DFT results

At the r2SCAN level, HfTi2Mn [Immm] shows a mean atomic volume of 16.4 A^3/atom. According to r2SCAN+U, MgMnP2O7 [P-1] has a mean atomic volume of 11.4 A^3/atom. At the r2SCAN level, Ca3Pd8Zn [R3m] shows a mean atomic volume of 18.2 A^3/atom. At the r2SCAN level, SrLaCuAlO5 [Pbcm] shows a mean atomic volume of 13.2 A^3/atom. At the r2SCAN level, Ca2PbOsO6 [R3] shows a mean atomic volume of 14.4 A^3/atom. At the r2SCAN+rVV10 level, Ca2SnP [Cmcm] shows a mean atomic volume of 28.0 A^3/atom. According to r2SCAN, Cs2CuHgF6 [I4/mmm] has a mean atomic volume of 17.7 A^3/atom. According to r2SCAN, Sr3YPd8 [R3m] has a mean atomic volume of 19.8 A^3/atom. At the r2SCAN level, Co4ZnGa3 [R-3m] shows a mean atomic volume of 11.6 A^3/atom. According to r2SCAN, PbSiF6 [R-3m] has a mean atomic volume of 12.1 A^3/atom. At the r2SCAN level, Ca3IrIn3Sn2 [P-62m] shows a mean atomic volume of 25.0 A^3/atom. At the r2SCAN level, Zr3Fe8Si [R3m] shows a mean atomic volume of 14.2 A^3/atom.